- a-InGaZnO4 at a low density of 4.75 g/cm³, Ga atom (bonded to 4 O; 3.32 Å from the defect) at an O vacancy (charge 0; the missing O was bonded to 1 In and 2 Zn; nearest metals In at 2.0 Å, Zn at 2.2 Å, Zn at 2.6 Å, Ga at 3.1 Å and Ga at 3.3 Å): r2SCAN meta-GGA (remark: such values missed their lab check; a learned potential made the glass; includes a lasting rearrangement of the glass) quadrupole coupling C_Q of ⁷¹Ga 18.4 MHz, field-gradient asymmetry η 0.48